| crystal | space group | method | result |
|---|---|---|---|
| Li4BeH6 | Cc | r²SCAN shifted to the HSE06 gap | index of refraction at 589 nm along a principal axis tilted 19° from a 1.73; principal refractive index at 589 nm (axis inclined 41° to c) 1.75; RI at 589 nm (along b) 1.76 |
| Au(O2)F | C2221 | r²SCAN+rVV10 shifted to the HSE06 gap | refractive index n_a at 589 nm 3.83; RI at 589 nm (along b) 2.93; real part of the refractive index for E ∥ c at 589 nm 3.26 |
| Cr4OF11 | #1 | r²SCAN+U shifted to the HSE06 gap | refractive index at 589 nm in a direction 55° from the b axis 1.68; principal refractive index at 589 nm (axis inclined 38° to c) 1.68; refractive index at 589 nm in a direction 43° from the b axis 2.14 |
| KPaUO6 | Imma | r²SCAN shifted to the HSE06 gap with spin–orbit coupling | refractive index n_a at 589 nm 1.92; RI at 589 nm (along b) 1.94; real part of the refractive index for E ∥ c at 589 nm 1.93 |
| hexagonal BaH2 | - | r²SCAN shifted to the HSE06 gap | real part of the refractive index at 589 nm with the electric field perpendicular to c 2.20; real part of the refractive index for E ∥ c at 589 nm 2.10 |
| NiIrF6 | #148 | r²SCAN+U shifted to the HSE06 gap | real part of the refractive index at 589 nm with the electric field perpendicular to c 1.87; real part of the refractive index for E ∥ c at 589 nm 2.03 |
| YNbIr2Sb2 | #31 | r²SCAN shifted to the HSE06 gap | refractive index n_a at 589 nm 5.02; RI at 589 nm (along b) 5.07; real part of the refractive index for E ∥ c at 589 nm 5.13 |
| Sr3IO6 | #148 | r²SCAN shifted to the HSE06 gap | real part of the refractive index at 589 nm with the electric field perpendicular to c 2.08; real part of the refractive index for E ∥ c at 589 nm 2.00 |